First-principles data

With r²SCAN, we obtain for the bound I–vacancy pair, with the vacancy on the Ti site, in titanium trialuminide (TiAl3) in I4/mmm (I coordinated by 3 Ti and 9 Al, one Al displaced from its lattice site onto the Ti sublattice) a q_Bader(I) of -1.24 e and an I Bader volume of 27.6 Å^3.
Calculations on an I atom (in H2ISi; bonded to Si, and to Ga of the surface) of reacted SiH2I2 (split into H2ISi (on Ga and N) and I (on Ga)) on bare GaN (10-10) substrate (surface concentration Γ = 1.01 nm⁻²) with r2SCAN on r2SCAN+rVV10 geometries (remark: other products may be lower) yield an I Bader charge (ground state) of -0.48 e, an atoms-in-molecules (AIM) charge on I with the core vacancy present and its charge counted of 0.12 e and a number of electrons gained by the adsorbate on core-hole formation from Bader analysis, which overestimates the charge transfer of 0.27.
Calculations on an I atom (bonded to Hf of the surface; accepting an H bond from O) of reacted HI (split into I (on Hf) and H (on O)) on clean (-111)-oriented monoclinic HfO2 surface (surface concentration Γ = 0.76 nm⁻²) with r2SCAN on r2SCAN+rVV10 geometries (remark: other products may be lower) yield an I Bader charge (ground state) of -0.65 e, an atoms-in-molecules (AIM) charge on I with the core vacancy present and its charge counted of 0.07 e and a number of electrons gained by the adsorbate on core-hole formation from Bader analysis, which overestimates the charge transfer of 0.27.
Calculations on an I atom (bonded to Si) of intact adsorbed SiI4 on bare CoSi2(111), ending in a Si-Co-Si trilayer (coverage 0.91 per nm²) with r2SCAN on r2SCAN+rVV10 geometries (remark: at best metastable, as a reacted form is lower) yield an I Bader charge (ground state) of -0.43 e.